Task: estimate the DFT (LDA) result for RhCo4 (I4/m).
Answer: electronic density of states near the Fermi level (within about 0.4 eV) 1.525 states/eV per atom, spin polarization near EF -27.84 % and maximum local spin moment 1.651 μB